Computed values

| crystal | space group | system | functional | remark | total magnetic moment per cell [Bohr magnetons] | largest atomic spin magnetic moment [Bohr magnetons] |
|---|---|---|---|---|---|---|
| SnPtO4 | I41md | Fe substituting for Pt, 25% Fe | MS-B86bl | - | 1.999 | 1.492 |
| KLa2TaO6 | No. 146 | Ta-site W, 1 out of 4 | PBEsol | - | 1 | 0.363 |
| tetragonal scheelite BiVO4 | - | vanadium-site Cr, 1 out of 4 | r²SCAN+rVV10 | - | 1 | 0.816 |
| MgSn2O3 | Pmmn | neutral O vacancy (2-fold site), 24-atom cell | r²SCAN+D3(BJ) | - | 0.000 | 0.000 |
| GaAl5PAs5 | R3 | neutral As vacancy (site 1 of 3), 24-atom cell | vdW-DF2 | doubtful | 0.204 | 0.014 |
| Hg4Zn2Se3Te3 | No. 6 | Te-site Sb (next to 4 Hg), 1 out of 6 | r2SCAN | doubtful: the moment doesn't fit the electron count, so bands are partly filled on this k-mesh | 0.630 | 0.144 |
| AgCu4F8 | No. 12 | neutral Ag-on-Cu antisite (site 1 of 2), periodic cell with 26 atoms | PBEsol | - | 5.998 | 0.648 |
| Li2PdTeO6 | No. 146 | Te-site As, 1 out of 4 | PBEsol | - | 1 | 0.081 |
| CdHg2S3 | No. 119 | neutral vacant Hg site, periodic cell with 30 atoms | LDA | doubtful | 0.403 | 0.037 |
| Hg3Se2Cl2 | I213 | As substituting for Se, 1 in 8 | PBEsol+D3(BJ) | - | 1 | 0.394 |
| Sr4N2BrI | No. 166 | neutral vacant Sr site (site 2 of 2), periodic cell with 32 atoms | r²SCAN+D4 | - | 2 | 0.615 |
| Li2CuRhO4 | No. 10 | neutral vacant Rh site, periodic cell with 32 atoms | r²SCAN+D3(BJ) | - | 5 | 0.790 |
| paratellurite (TeO2) | - | Te-site Mo, Mo doping level: 12.5% | mBJ | - | 2 | 1.692 |
| Cu2HgSiSe4 | No. 31 | Si-site Fe, 1 out of 4 | LDA | - | 4 | 3.295 |
| Cd6S2SeTe3 | P3m1 | neutral Cd vacancy (site 6 of 6), 36-atom cell | PBEsol | doubtful: the moment doesn't fit the electron count, so bands are partly filled on this k-mesh | 0.639 | 0.047 |
| vacancy-ordered double perovskite Cs2PtI6 | - | neutral vacant I site, periodic cell with 36 atoms | r2SCAN | - | 0.999 | 0.402 |